Formula & Space group & Method & Lowest optical phonon at the zone centre (negative if imaginary) [cm⁻¹] & Mean electronic relative permittivity \\
\hline
LaH2F & P6/mmm & PBEsol & 46.41 & 3.985 \\